When a neutral cobalt-on-magnesium antisite defect (CoMg) in CoMgO$_{2}$ in Pmn2$_{1}$, orthorhombic (relative to the pure elements, supercell of 32 atoms) is calculated with r2SCAN meta-GGA (remark: not the ground state; doubtful: it includes the strain energy of another functional's geometry), the formation energy E$_{f}$ is 3.56 eV. When BaSiGe in I4$_{1}$md, tetragonal is calculated with RPBE (remark: doubtful: it includes the strain energy of another functional's geometry), the excess enthalpy over a mechanical mixture of I41/amd BaGe$_{2}$ and I41/amd BaSi$_{2}$ is 13.85 meV/atom. When the (100) surface of NiRuSi$_{4}$ in C2/m, monoclinic (film thickness 12.4 Å) is calculated with GGA-PBEsol, the average nearest-neighbor distance is 2.321 angstrom, the slab thickness d between the centres of the outermost atoms is 10.75 angstrom and the minimum atomic pair distance r$_{min}$ is 2.282 angstrom. When the (110) surface of Co$_{2}$MoTa in Pmmm, orthorhombic (film thickness 8.6 Å) is calculated with GGA-PBEsol, the γ$_{surf}$ is 2.81 J/m^2. When the (111) surface of L12 Ir$_{3}$Hf (film thickness 6.8 Å) is calculated with GGA-PBEsol, the γ$_{surf}$ is 2.82 J/m^2. We ran MACE-MPA-0 (machine-learned potential) on the (100) surface of monoclinic GaAlO3 in C2/m (5.8 Å film) and found that its γ$_{surf}$ is 0.58 J/m^2. We ran GGA-PBEsol on the (100) surface of SnCuO$_{2}$ in I4mm, tetragonal (film thickness 5.8 Å) and found that its γ$_{surf}$ is 0.59 J/m^2. We ran DFT-LDA on the (100) surface of zirconium dioxide (ZrO$_{2}$) in Pca2$_{1}$, orthorhombic (film thickness 10.5 Å) and found that its ionisation energy is 7.64 eV.